Calculated properties

Formula; System; Theory; Remark; Harmonic normal-mode frequency [1/cm]
Q³ α-cristobalite SiO2(101) surface (4.9 SiOH nm⁻²); band of the Hf-Cl stretch of Cl bonded to Hf (one mode per cell) at the reacting site after the step O-HfCl3* + H2 → O-HfHCl2* + HCl (earlier: HfCl4 binds at O-H and loses Cl as HCl), in-plane cell area of 1.6 nm²; DFT-PBEsol; "such values missed their lab check in r2SCAN+rVV10; the product may have lower forms"; 382